When Ta2W (#63) is calculated with mBEEF (remark: doubtful: it includes the strain energy of another functional's geometry), the formation energy per atom is -0.06 eV/atom.